Simulation summary

extra Ni atom in porous OSG (SiCOH) with CH3:Si = 2:3, q = 0, average of the lowest-energy sites of the cells; r2SCAN meta-GGA (remark: this method missed its lab check; the glass is a bond-switching model); nearest-neighbor distance of Ni: 1.70 Å
InP (F-43m), Ni on In's site at the P core of the Lomer edge dislocation, Burgers vector 1/2⟨110⟩, line along ⟨110⟩, glide plane (001), core structure: 5/7 ring, one defect per 16.7 Å of line; r2SCAN meta-GGA (remark: the crystal between the cell's cores is strongly sheared); nearest-neighbor distance of Ni in bulk, q = -1: 2.32 Å; net charge on the nickel atom from Löwdin population analysis, for the bulk defect with total charge -1: 0.86 e; Hirshfeld magnetic moment of Ni in the bulk in charge state -1: 1.29 Bohr magnetons
an extra Ni atom in amorphous SiBCN with 8% H, charge +2, mean over cells' lowest sites; r2SCAN meta-GGA (remark: this method missed its lab check; the glass is a bond-switching model; the guest binds to a flaw of the glass in some cells; an electronic state is unsure); nearest-neighbor distance of Ni: 1.92 Å